First-principles data

According to optB88-vdW, PdLa2Si3 [#191] has a DOS near EF (about ±0.4 eV) of 0.422 states/eV per atom. According to DFT (PBEsol), Mg2Hg2SeS3 [Pm] has a calculated band-gap energy of 0.85 eV. At the DFT (r2SCAN) level, FeNb6As2 [#189] shows a ΔHf of -0.39 eV atom⁻¹. According to hybrid DFT (HSE06), Sn substituting for Pt in PtS [P42/mmc] (1 in 16) has a calculated largest spacing between adjacent energy levels near the Fermi level of 0.313 eV and a calculated HOMO-LUMO gap of 0.277 eV. Experiment gives undoped PtS (P42/mmc) an optical gap of 0.8 eV (298 K). According to DFT (r2SCAN), the Bi_{Mg} defect in HgCd3Mg2Te6 [#115] (sublattice concentration 1/8) (remark: doubtful) has a substitutional energy of 3.11 eV. At the MACE-MPA-0 (machine-learned potential) level, W4Mo2C3 [Cm] shows a frequency of the lowest Γ-point optical mode (negative values denote imaginary frequencies) of 91.31 cm-1. According to PET-MAD-S 1.6 (machine-learned potential), CaMg4Au2 [P42/mnm] has an arithmetic mean of the Voigt and Reuss shear moduli of 22.82 GPa, a modulus of elasticity (Hill average) of 60.51 GPa, a C11 of 73.97 GPa, a C12 of 42.08 GPa, a C13 of 52.10 GPa and a C33 of 87.76 GPa. According to DFT (r2SCAN), Sn4Co3 [#166] has a volume per atom of 17.9 Å3/atom. According to DFT (PBEsol), the Ag_{Mg}[0] defect in ZnAg5Mg [#123] (28-atom simulation cell) has a DOS near EF (about ±0.4 eV) of 0.305 states/eV per atom. At the HSE12s level, a 2D slab of 16H polytype of CdI2 [#186] (3-layer-thick film) shows an E_vac − E_VBM of 7.07 eV. At the DFT (PBEsol) level, the (110) surface of RuCo4Si5 [P4/mmm] (8.0 Å film) shows a calculated band-gap energy of 0.00 eV. At the hybrid DFT (HSE06) level, the (111) face of In2Zr6N [#225] (15.4 Å thick film) shows a vacuum work function of 4.14 eV.